Simulation summary

When a defect pair of carbon on the silicon site and carbon on the silicon site in low quartz (SiO₂) (most stable configuration of each charge state) is calculated with HSE06 hybrid DFT (remark: depends on the cell's size; the pair may not be bound; not checked against measurements), the P_min (q = 0), lowest principal value of the elastic dipole tensor P_ij (P > 0 for expansion) is -16.1 eV, the median of the three elastic dipole tensor eigenvalues for the defect with charge 0 (positive when the crystal tends to expand) is -14.4 eV and the largest eigenvalue of the defect force-dipole tensor at charge 0 (positive when the defect expands the lattice) is -8.9 eV.
We ran DD-r²SCAN on a defect pair of zinc on the aluminum site and zirconium on the aluminum site in α-Al₂O₃ (most stable configuration of each charge state) (remark: not checked against measurements) and found that its P_min (q = 0), lowest principal value of the elastic dipole tensor P_ij (P > 0 for expansion) is 22.7 eV, its median of the three elastic dipole tensor eigenvalues for the defect with charge 0 (positive when the crystal tends to expand) is 30.0 eV and its largest eigenvalue of the defect force-dipole tensor at charge 0 (positive when the defect expands the lattice) is 30.0 eV.
When a defect pair of sulfur on the oxygen site and zinc on the gallium site in beta-Ga₂O₃ (#12) (most stable configuration of each charge state) is calculated with r2SCAN meta-GGA (remark: not checked against measurements), the P_min (q = +3, E_F at VBM), lowest principal value of the elastic dipole tensor P_ij (P > 0 for expansion) is 11.0 eV, the elastic dipole P_mid (intermediate eigenvalue, positive for outward expansion of the crystal), charge +3, E_F = VBM is 20.9 eV and the largest principal value of the elastic dipole tensor in charge state +3 with the Fermi level at the VBM (positive for lattice expansion) is 37.6 eV.
When a defect pair of scandium on the hafnium site and tantalum on the hafnium site in ordered Hf₀.₅Zr₀.₅O₂ (#7) (chemically ordered alloy, most stable configuration at every charge state) is calculated with HSE06 hybrid DFT (remark: not checked against measurements), the P_min (q = 0), lowest principal value of the elastic dipole tensor P_ij (P > 0 for expansion) is -6.2 eV, the median of the three elastic dipole tensor eigenvalues for the defect with charge 0 (positive when the crystal tends to expand) is -4.3 eV and the largest eigenvalue of the defect force-dipole tensor at charge 0 (positive when the defect expands the lattice) is -2.5 eV.
When a defect pair of magnesium on the aluminum site and silicon on the aluminum site in rhombohedral perovskite LaAlO₃ (most stable configuration of each charge state) is calculated with r2SCAN meta-GGA (remark: rough, as the host's stress is far from linear; not checked against measurements), the P_min (q = 0), lowest principal value of the elastic dipole tensor P_ij (P > 0 for expansion) is 2.2 eV, the median of the three elastic dipole tensor eigenvalues for the defect with charge 0 (positive when the crystal tends to expand) is 2.5 eV and the largest eigenvalue of the defect force-dipole tensor at charge 0 (positive when the defect expands the lattice) is 3.5 eV.
When a defect pair of yttrium on the zirconium site and the hydrogen interstitial in zircon (ZrSiO₄) (most stable configuration of each charge state) is calculated with r2SCAN meta-GGA (remark: not checked against measurements), the P_min (q = 0), lowest principal value of the elastic dipole tensor P_ij (P > 0 for expansion) is 10.7 eV, the median of the three elastic dipole tensor eigenvalues for the defect with charge 0 (positive when the crystal tends to expand) is 12.4 eV and the largest eigenvalue of the defect force-dipole tensor at charge 0 (positive when the defect expands the lattice) is 17.0 eV.
When a defect pair of gallium on the indium site and a native oxygen interstitial in bixbyite In₂O₃ (#206) (most stable configuration of each charge state) is calculated with DD-r²SCAN (remark: the supercell may bias an open shell's anisotropy; not checked against measurements), the P_min (q = +1, E_F at VBM), lowest principal value of the elastic dipole tensor P_ij (P > 0 for expansion) is -2.6 eV, the elastic dipole P_mid (intermediate eigenvalue, positive for outward expansion of the crystal), charge +1, E_F = VBM is 0.5 eV and the largest principal value of the elastic dipole tensor in charge state +1 with the Fermi level at the VBM (positive for lattice expansion) is 5.9 eV.
When a defect pair of substitutional aluminum and substitutional antimony in Ge (most stable configuration of each charge state) is calculated with r2SCAN meta-GGA, the P_min (q = 0), lowest principal value of the elastic dipole tensor P_ij (P > 0 for expansion) is 5.7 eV, the median of the three elastic dipole tensor eigenvalues for the defect with charge 0 (positive when the crystal tends to expand) is 6.3 eV and the largest eigenvalue of the defect force-dipole tensor at charge 0 (positive when the defect expands the lattice) is 6.3 eV.
When a defect pair of substitutional germanium and a native carbon interstitial in cubic diamond (C) (most stable configuration of each charge state) is calculated with DD-r²SCAN, the P_min (q = +1, E_F at VBM), lowest principal value of the elastic dipole tensor P_ij (P > 0 for expansion) is 43.2 eV, the elastic dipole P_mid (intermediate eigenvalue, positive for outward expansion of the crystal), charge +1, E_F = VBM is 53.3 eV and the largest principal value of the elastic dipole tensor in charge state +1 with the Fermi level at the VBM (positive for lattice expansion) is 89.8 eV.
When a defect pair of substitutional gold and substitutional sulfur in Si (most stable configuration of each charge state) is calculated with DD-r²SCAN (remark: the spin is unsure), the P_min (q = +1, E_F at VBM), lowest principal value of the elastic dipole tensor P_ij (P > 0 for expansion) is -0.8 eV, the elastic dipole P_mid (intermediate eigenvalue, positive for outward expansion of the crystal), charge +1, E_F = VBM is -0.8 eV and the largest principal value of the elastic dipole tensor in charge state +1 with the Fermi level at the VBM (positive for lattice expansion) is 7.6 eV.
We ran r2SCAN meta-GGA on Y on Al's site next to Zn on Al's site in wurtzite AlN (P63mc) (in its lowest form at each charge) (remark: not checked against measurements) and found that its P_min (q = -1, E_F at VBM), lowest principal value of the elastic dipole tensor P_ij (P > 0 for expansion) is 11.3 eV, its elastic dipole P_mid (intermediate eigenvalue, positive for outward expansion of the crystal), charge -1, E_F = VBM is 26.7 eV and its largest principal value of the elastic dipole tensor in charge state -1 with the Fermi level at the VBM (positive for lattice expansion) is 27.7 eV.
When nickel on the gallium site in GaP (gallium phosphide) (most stable configuration of each charge state) is calculated with r2SCAN meta-GGA (remark: not checked against measurements), the P_min (q = -2, E_F at VBM), lowest principal value of the elastic dipole tensor P_ij (P > 0 for expansion) is -7.5 eV, the elastic dipole P_mid (intermediate eigenvalue, positive for outward expansion of the crystal), charge -2, E_F = VBM is -2.7 eV and the largest principal value of the elastic dipole tensor in charge state -2 with the Fermi level at the VBM (positive for lattice expansion) is -2.7 eV.
When S on O's site next to S on O's site in monoclinic HfO2 (P21/c) (in its lowest form at each charge) is calculated with HSE06 hybrid DFT (remark: the supercell may bias an open shell's anisotropy; not checked against measurements), the P_min (q = -1, E_F at VBM), lowest principal value of the elastic dipole tensor P_ij (P > 0 for expansion) is 1.4 eV, the elastic dipole P_mid (intermediate eigenvalue, positive for outward expansion of the crystal), charge -1, E_F = VBM is 24.8 eV and the largest principal value of the elastic dipole tensor in charge state -1 with the Fermi level at the VBM (positive for lattice expansion) is 32.5 eV.
We ran HSE06 hybrid DFT on the carbon interstitial in Si₂N₂O (#36) (at the energy minimum of the migration path) (remark: a rival form or path lies close; not checked against measurements) and found that its P_min (q = -2, E_F at VBM), lowest principal value of the elastic dipole tensor P_ij (P > 0 for expansion) is 4.4 eV, its elastic dipole P_mid (intermediate eigenvalue, positive for outward expansion of the crystal), charge -2, E_F = VBM is 11.7 eV and its largest principal value of the elastic dipole tensor in charge state -2 with the Fermi level at the VBM (positive for lattice expansion) is 16.9 eV.
When a defect pair of arsenic on the silicon site and chlorine on the carbon site in 4H-SiC (#186) (most stable configuration of each charge state) is calculated with DD-r²SCAN (remark: not checked against measurements), the P_min (q = +1, E_F at VBM), lowest principal value of the elastic dipole tensor P_ij (P > 0 for expansion) is 21.9 eV, the elastic dipole P_mid (intermediate eigenvalue, positive for outward expansion of the crystal), charge +1, E_F = VBM is 22.9 eV and the largest principal value of the elastic dipole tensor in charge state +1 with the Fermi level at the VBM (positive for lattice expansion) is 24.7 eV.
We ran HSE06 hybrid DFT on Fe on Ga's site next to Si on Ga's site in wurtzite GaN (P63mc) (in its lowest form at each charge) (remark: not checked against measurements) and found that its P_min (q = +1, E_F at VBM), lowest principal value of the elastic dipole tensor P_ij (P > 0 for expansion) is -7.5 eV, its elastic dipole P_mid (intermediate eigenvalue, positive for outward expansion of the crystal), charge +1, E_F = VBM is -4.5 eV and its largest principal value of the elastic dipole tensor in charge state +1 with the Fermi level at the VBM (positive for lattice expansion) is -3.5 eV.
We ran r2SCAN meta-GGA on a defect pair of aluminum on the yttrium site and fluorine on the oxygen site in C-type Y₂O₃ (most stable configuration of each charge state) (remark: the supercell may bias an open shell's anisotropy; not checked against measurements) and found that its P_min (q = 0), lowest principal value of the elastic dipole tensor P_ij (P > 0 for expansion) is -12.7 eV, its median of the three elastic dipole tensor eigenvalues for the defect with charge 0 (positive when the crystal tends to expand) is -9.2 eV and its largest eigenvalue of the defect force-dipole tensor at charge 0 (positive when the defect expands the lattice) is -7.3 eV.
We ran r2SCAN meta-GGA on Si on Ga's site next to a vacancy of As in zinc-blende GaAs (F-43m) (in its lowest form at each charge) and found that its P_min (q = 0), lowest principal value of the elastic dipole tensor P_ij (P > 0 for expansion) is -17.2 eV, its median of the three elastic dipole tensor eigenvalues for the defect with charge 0 (positive when the crystal tends to expand) is -6.5 eV and its largest eigenvalue of the defect force-dipole tensor at charge 0 (positive when the defect expands the lattice) is 0.8 eV.
When a defect pair of nitrogen on the oxygen site and titanium on the hafnium site in HfSiO₄ (#141) (most stable configuration of each charge state) is calculated with DD-r²SCAN (remark: the supercell may bias an open shell's anisotropy; not checked against measurements), the P_min (q = 0), lowest principal value of the elastic dipole tensor P_ij (P > 0 for expansion) is -9.5 eV, the median of the three elastic dipole tensor eigenvalues for the defect with charge 0 (positive when the crystal tends to expand) is -6.6 eV and the largest eigenvalue of the defect force-dipole tensor at charge 0 (positive when the defect expands the lattice) is -3.5 eV.
We ran r2SCAN meta-GGA on iron on the germanium site in rutile GeO₂ (most stable configuration of each charge state) (remark: the supercell may bias an open shell's anisotropy; not checked against measurements) and found that its P_min (q = +1, E_F at VBM), lowest principal value of the elastic dipole tensor P_ij (P > 0 for expansion) is -3.3 eV, its elastic dipole P_mid (intermediate eigenvalue, positive for outward expansion of the crystal), charge +1, E_F = VBM is -2.0 eV and its largest principal value of the elastic dipole tensor in charge state +1 with the Fermi level at the VBM (positive for lattice expansion) is 2.3 eV.
We ran HSE06 hybrid DFT on Ge on B's site next to a vacancy of B in cubic BAs (F-43m) (in the lowest form on its migration path) (remark: not checked against measurements) and found that its P_min (q = -2, E_F at VBM), lowest principal value of the elastic dipole tensor P_ij (P > 0 for expansion) is 10.1 eV, its elastic dipole P_mid (intermediate eigenvalue, positive for outward expansion of the crystal), charge -2, E_F = VBM is 12.7 eV and its largest principal value of the elastic dipole tensor in charge state -2 with the Fermi level at the VBM (positive for lattice expansion) is 13.6 eV.
When a defect pair of nitrogen on the tellurium site and the hydrogen interstitial in ZnTe (zinc telluride) (most stable configuration of each charge state) is calculated with HSE06 hybrid DFT (remark: not checked against measurements), the P_min (q = 0), lowest principal value of the elastic dipole tensor P_ij (P > 0 for expansion) is -9.0 eV, the median of the three elastic dipole tensor eigenvalues for the defect with charge 0 (positive when the crystal tends to expand) is -9.0 eV and the largest eigenvalue of the defect force-dipole tensor at charge 0 (positive when the defect expands the lattice) is -1.5 eV.
We ran DD-r²SCAN on Sc on Mg's site next to a vacancy of O in MgO (Fm-3m) (in its lowest form at each charge) (remark: the supercell may bias an open shell's anisotropy; not checked against measurements) and found that its P_min (q = 0), lowest principal value of the elastic dipole tensor P_ij (P > 0 for expansion) is 6.9 eV, its median of the three elastic dipole tensor eigenvalues for the defect with charge 0 (positive when the crystal tends to expand) is 7.8 eV and its largest eigenvalue of the defect force-dipole tensor at charge 0 (positive when the defect expands the lattice) is 11.4 eV.
When a defect pair of fluorine on the oxygen site and magnesium on the zirconium site in baddeleyite (ZrO₂) (most stable configuration of each charge state) is calculated with HSE06 hybrid DFT (remark: not checked against measurements), the P_min (q = -1, E_F at VBM), lowest principal value of the elastic dipole tensor P_ij (P > 0 for expansion) is -4.0 eV, the elastic dipole P_mid (intermediate eigenvalue, positive for outward expansion of the crystal), charge -1, E_F = VBM is -1.2 eV and the largest principal value of the elastic dipole tensor in charge state -1 with the Fermi level at the VBM (positive for lattice expansion) is 2.9 eV.
When a defect pair of zirconium on the lanthanum site and the hydrogen interstitial in hexagonal La₂O₃ (most stable configuration of each charge state) is calculated with DD-r²SCAN (remark: not checked against measurements), the P_min (q = 0), lowest principal value of the elastic dipole tensor P_ij (P > 0 for expansion) is -4.5 eV, the median of the three elastic dipole tensor eigenvalues for the defect with charge 0 (positive when the crystal tends to expand) is -1.7 eV and the largest eigenvalue of the defect force-dipole tensor at charge 0 (positive when the defect expands the lattice) is 3.1 eV.
We ran HSE06 hybrid DFT on the copper interstitial in GaSb (gallium antimonide) (at the energy minimum of the migration path) (remark: a rival form or path lies close; not checked against measurements) and found that its P_min (q = +1, E_F at VBM), lowest principal value of the elastic dipole tensor P_ij (P > 0 for expansion) is 3.8 eV, its elastic dipole P_mid (intermediate eigenvalue, positive for outward expansion of the crystal), charge +1, E_F = VBM is 3.8 eV and its largest principal value of the elastic dipole tensor in charge state +1 with the Fermi level at the VBM (positive for lattice expansion) is 4.7 eV.
When a defect pair of sodium on the zinc site and a zinc vacancy in zinc-blende ZnS (#216) (most stable configuration of each charge state) is calculated with DD-r²SCAN (remark: the pair may not be bound; not checked against measurements), the P_min (q = -3, E_F at VBM), lowest principal value of the elastic dipole tensor P_ij (P > 0 for expansion) is 1.6 eV, the elastic dipole P_mid (intermediate eigenvalue, positive for outward expansion of the crystal), charge -3, E_F = VBM is 2.7 eV and the largest principal value of the elastic dipole tensor in charge state -3 with the Fermi level at the VBM (positive for lattice expansion) is 3.5 eV.
We ran HSE06 hybrid DFT on Mg on In's site next to S on P's site in zinc-blende InP (F-43m) (in its lowest form at each charge) and found that its P_min (q = 0), lowest principal value of the elastic dipole tensor P_ij (P > 0 for expansion) is -1.3 eV, its median of the three elastic dipole tensor eigenvalues for the defect with charge 0 (positive when the crystal tends to expand) is -1.0 eV and its largest eigenvalue of the defect force-dipole tensor at charge 0 (positive when the defect expands the lattice) is -1.0 eV.